the reaction C2H5* → C2H4* + H* on Rh(100) was studied in rev-vdW-DF2 (remark: this method missed its lab check), where its activation barrier from the adsorbed reactant equals 0.23 eV.
the reaction CH2C* → CHC* + H* on Ni/Si-terminated NiSi(010) (axes b < a < c) was studied in optB88-vdW//rev-vdW-DF2 (remark: the same calculation in rev-vdW-DF2 missed its lab check), where its activation barrier from the adsorbed reactant equals 1.46 eV.
Ni(CH2CHCH2)2(ads) → Ni(CH2CHCH2)(CH2CCH2)(ads) + H(ads) on Ni-terminated δ-Ni2Si(100) (axes b < a < c) was studied in rev-vdW-DF2 (remark: this method missed its lab check), where its activation barrier from the adsorbed reactant equals 0.98 eV.
Within r2SCAN+rVV10//rev-vdW-DF2, the reaction Al(CH3CH(CH2)CH3)F2* → Al(CH3CH(CH2)CH3)F* + F* on Al-terminated Ni2Al3(10-11) (remark: the same calculation in rev-vdW-DF2 missed its lab check) is found to have an activation barrier from the adsorbed reactant of 0.74 eV and an energy of the transition state relative to the gas-phase reactant of -1.94 eV.
the reaction HfF4* → HfF3* + F* on Hf/N-terminated HfN(100) was studied in optB88-vdW//rev-vdW-DF2 (remark: the same calculation in rev-vdW-DF2 missed its lab check), where its activation barrier from the adsorbed reactant equals 1.20 eV and its energy of the transition state relative to the gas-phase reactant equals -2.27 eV.
H2* dissociation to 2 H* on Ru(10-15) pre-covered with 14.8 H atoms/nm² (supercell area of 1.35 nm²) was studied in RPBE//rev-vdW-DF2 (remark: an adsorbed state may be short-lived; it may split as it lands; the layer has a lower arrangement that the search missed), where its activation barrier from the adsorbed reactant equals 0.06 eV.
the reaction Si2Cl6* → 2 SiCl3* on Co/Si-terminated CoSi(100) precovered with 1.3 iPr-amd per nm² (1.56 nm² cell, iPr-amd: N,N'-diisopropylacetamidinate) was studied in rev-vdW-DF2 (remark: this method missed its lab check on clean surfaces' barriers; only an estimate, as no saddle converged), where its activation barrier from the adsorbed reactant equals 0.46 eV and its energy of the transition state relative to the gas-phase reactant equals -0.90 eV.
Within optB88-vdW//rev-vdW-DF2, SiH3Cl* → SiH3* + Cl* on Si-terminated CoSi2(111) with 9.9 Cl nm⁻² preadsorbed (supercell area of 1.12 nm²) (remark: the same calculation in rev-vdW-DF2 missed its lab check on clean surfaces' barriers; the surface itself rearranges; the layer has a lower arrangement that the search missed; the saddle has no imaginary mode on a rigid slab; the layer rearranges into a higher form than its reference, and a lower one may exist; may include a further rebuilding of the surface; DFT didn't follow the whole path) is found to have an activation barrier from the adsorbed reactant of 4.02 eV.
Within r2SCAN+rVV10//rev-vdW-DF2, the reaction SiF2CH3* → CH3* + SiF2* on Si/Ti-terminated C54-TiSi2(131) (axes a < b < c) (remark: the same calculation in rev-vdW-DF2 missed its lab check) is found to have an activation barrier from the adsorbed reactant of 0.76 eV.
Within optB88-vdW//rev-vdW-DF2, the reaction ZrBr4* → ZrBr3* + Br* on Al-terminated D023-ZrAl3(110) (remark: the same calculation in rev-vdW-DF2 missed its lab check) is found to have an activation barrier from the adsorbed reactant of 0.76 eV and an energy of the transition state relative to the gas-phase reactant of -1.75 eV.
the reaction C2H4* → 2 CH2* on Al/Cu-terminated η2-CuAl(001) (axes b < c < a) was studied in r2SCAN+rVV10//rev-vdW-DF2 (remark: the same calculation in rev-vdW-DF2 missed its lab check; a much lower path may exist), where its activation barrier from the adsorbed reactant equals 2.27 eV and its energy of the transition state relative to the gas-phase reactant equals 0.89 eV.
Within rev-vdW-DF2, the reaction Al(N(CH3)2)3* → Al(N(CH3)2)2* + N(CH3)2* on Al/Ni-terminated NiAl(110) precovered with 3.0 (EtCp) per nm² (supercell area of 1.64 nm²) (remark: this method missed its lab check on clean surfaces' barriers; it may split as it lands; the layer rearranges into a higher form than its reference, and a lower one may exist) is found to have an activation barrier from the adsorbed reactant of 2.11 eV.
the reaction Sc(MeCp)3* → Sc(cyclo[C(CH2)CHCHCHCH])(MeCp)2* + H* on Al/Sc-terminated Al3Sc(111) precovered with 6.9 CH3 per nm² (supercell area of 2.03 nm²) was studied in r2SCAN+rVV10//rev-vdW-DF2 (remark: the same calculation in rev-vdW-DF2 missed its lab check on clean surfaces' barriers; the surface itself rearranges; the layer rearranges into a higher form than its reference, and a lower one may exist), where its activation barrier from the adsorbed reactant equals 1.47 eV and its energy of the transition state relative to the gas-phase reactant equals 0.84 eV.
Within optB88-vdW//rev-vdW-DF2, the reaction CoCl2* → CoCl* + Cl* on Al/Co-terminated CoAl(110) precovered with 6.6 Cl per nm² (0.91 nm² cell) (remark: the same calculation in rev-vdW-DF2 missed its lab check on clean surfaces' barriers; the saddle has no imaginary mode on a rigid slab) is found to have an activation barrier from the adsorbed reactant of 0.53 eV, a reverse activation barrier from the separately adsorbed products of 0.33 eV and an energy of the transition state relative to the gas-phase reactant of -1.48 eV.
Within optB88-vdW//rev-vdW-DF2, the decomposition of *Al(CH3)2Cl to *Al(CH3)Cl and *CH3 over Al-terminated θ-CuAl2(001) already covered by 8.2 Cl adatoms per nm² (supercell area of 1.46 nm²) (remark: the same calculation in rev-vdW-DF2 missed its lab check on clean surfaces' barriers; the surface itself rearranges; the layer rearranges into a higher form than its reference, and a lower one may exist; only an estimate, as no saddle converged) is found to have an activation barrier from the adsorbed reactant of 2.03 eV and an energy of the transition state relative to the gas-phase reactant of 1.44 eV.
Within r2SCAN+rVV10//rev-vdW-DF2, the decomposition of adsorbed Ir(cyclo[CCHCHCHCH])(1,5-cyclooctadiene) to adsorbed Ir(1,5-cyclooctadiene) and adsorbed cyclo[CCHCHCHCH] on the (100) surface of iridium (cod: 1,5-cyclooctadiene) (remark: the same calculation in rev-vdW-DF2 missed its lab check; an adsorbate's ring lies on the surface, and has nearly left its metal; only an estimate, as no saddle converged) is found to have an activation barrier from the adsorbed reactant of 0.39 eV.
Within rev-vdW-DF2, the reaction MoCp2Cl2* → Mo(cyclo[CCHCHCHCH])CpCl2* + H* on Mo(110) precovered with 9.1 NH per nm² (1.75 nm² cell) (remark: this method missed its lab check on clean surfaces' barriers; the layer rearranges into a higher form than its reference, and a lower one may exist; an adsorbed state may be short-lived; the layer has a lower arrangement that the search missed; the barrier may be too low, as DFT didn't follow the whole path) is found to have an activation barrier from the adsorbed reactant of 0.28 eV.
the reaction Al(N(CH3)2)(EtCp)* → Al(EtCp)* + N(CH3)2* on Al/Ru-terminated RuAl(110) was studied in r2SCAN+rVV10//rev-vdW-DF2 (remark: the same calculation in rev-vdW-DF2 missed its lab check; an adsorbate's ring lies on the surface, and has nearly left its metal; the slab's lower magnetic state isn't used), where its activation barrier from the adsorbed reactant equals 0.89 eV.
Within rev-vdW-DF2, the SiBrCl2* → SiCl2* + Br* step on ZrSi2(021) with Si termination and axes c < a < b (remark: this method missed its lab check) is found to have an activation barrier from the adsorbed reactant of 0.28 eV.
surface reaction Mo(CO)6* → Mo(CO)5* + CO* over Si-terminated tetragonal MoSi2(112) pre-covered by 4.8 adsorbed CH3 per square nanometre (supercell area of 1.65 nm²) was studied in r2SCAN+rVV10//rev-vdW-DF2 (remark: the same calculation in rev-vdW-DF2 missed its lab check on clean surfaces' barriers; the surface itself rearranges; the layer rearranges into a higher form than its reference, and a lower one may exist), where its activation barrier from the adsorbed reactant equals 3.01 eV and its energy of the transition state relative to the gas-phase reactant equals 2.61 eV.
Within RPBE//rev-vdW-DF2, the reaction Ta(CH3O)4(NH2)* → Ta(CH3OH)(CH3O)3(NH)* on N-terminated ε-TaN(10-11) (remark: a bond is so stretched that an adsorbate may be little more than its pieces) is found to have an activation barrier from the adsorbed reactant of 0.95 eV.
Within r2SCAN+rVV10//rev-vdW-DF2, the reaction SiClOCH3* → SiOCH3* + Cl* on Si-terminated HfSi(210) (axes b < c < a) (remark: the same calculation in rev-vdW-DF2 missed its lab check) is found to have an activation barrier from the adsorbed reactant of 0.14 eV.
the reaction Ti(CH3)Cl3* → Ti(CH2)Cl3* + H* on Al-terminated γ-TiAl(110) precovered with 8.8 CH3 per nm² (supercell area of 1.37 nm²) was studied in optB88-vdW//rev-vdW-DF2 (remark: the same calculation in rev-vdW-DF2 missed its lab check on clean surfaces' barriers; the surface itself rearranges; the layer has a lower arrangement that the search missed; the search may have missed a lower arrangement of the layer; may include a further rebuilding of the surface; the layer is metastable; only an estimate, as no saddle converged), where its activation barrier from the adsorbed reactant equals 1.29 eV.
Within rev-vdW-DF2, the reaction SiH3CH3* → CH3* + SiH3* on Si-terminated IrSi(011) (axes b < a < c) precovered with 8.9 CH3 per nm² (supercell area of 1.57 nm²) (remark: this method missed its lab check on clean surfaces' barriers; the layer rearranges into a lower form than its reference; the layer has a lower arrangement that the search missed; the barrier may be too high, as the path starts above the reactants' lowest state; counts from the reactant's rearranged layer; the top may be too high, as its layer is in a higher form than the reactant's; the barrier may be too low, as DFT didn't follow the whole path) is found to have an activation barrier from the adsorbed reactant of 2.90 eV.
Within r2SCAN+rVV10//rev-vdW-DF2, the reaction Si3H8* → SiH3SiHSiH3* + H* on Si-terminated TaSi2(10-12) precovered with 7.9 Br per nm² (1.53 nm² cell) (remark: the same calculation in rev-vdW-DF2 missed its lab check on clean surfaces' barriers; the surface itself rearranges; an adsorbed state may be short-lived; it may split as it lands; the layer has a lower arrangement that the search missed; the layer rearranges into a higher form than its reference, and a lower one may exist; may include a further rebuilding of the surface; only an estimate, as no saddle converged) is found to have an activation barrier from the adsorbed reactant of 1.78 eV.
Within rev-vdW-DF2, Mo(HBr)NBr2* dissociation to MoNBr2* + HBr* on β-Mo2N(001) (Mo/N termination) (remark: this method missed its lab check; a bond is so stretched that an adsorbate may be little more than its pieces; the saddle has no imaginary mode on a rigid slab) is found to have an activation barrier from the adsorbed reactant of 0.01 eV.
cyclo[CH(SiCl)CHCHCHCH]* ⟶ cyclo[CH(Si)CHCHCHCH]* + Cl* on Mo5Si3(110) with Si termination was studied in RPBE//rev-vdW-DF2, where its activation barrier from the adsorbed reactant equals 1.04 eV.
the reaction SiCl* → Cl* + Si* on Si-terminated NbSi2(10-12) precovered with 3.9 N per nm² (1.53 nm² cell) was studied in RPBE//rev-vdW-DF2 (remark: the surface itself rearranges; the layer has a lower arrangement that the search missed; the search may have missed a lower arrangement of the layer), where its activation barrier from the adsorbed reactant equals 0.73 eV.
dissociation of adsorbed Pt(cyclo[CCHCHCHCH])(CH3)3 into Pt(CH3)3* and cyclo[CCHCHCHCH]* on Pt(111) was studied in rev-vdW-DF2 (remark: this method missed its lab check; an adsorbate's ring lies on the surface, and has nearly left its metal; a pose with a barely broken bond is lower; the saddle has no imaginary mode on a rigid slab), where its activation barrier from the adsorbed reactant equals 0.33 eV.